formula & system & theory & remark & binding energy Eb of the hafnium 4f7/2 level with respect to the vacuum level of the surface without adsorbates (calibrated to one measured line) [eV] \\
\hline
hydroxylated monoclinic HfO2(-111), with 2.3 terminal OH and 2.3 bridging OH per nm² & surface Hf atom (bonded to 6 O, and to O of the adsorbate; 1.5 Å below the adsorbate-free surface's top heavy atom; one of 2 alike) beside intact adsorbed Hf(OtBu)4, coverage 0.57 per nm² & HSE06 ΔSCF on r2SCAN+rVV10 geometries & its lab check passed, but had no case like this; its calibration, in a metal, may not carry over; less sure for a transition metal in a compound & 21.31 \\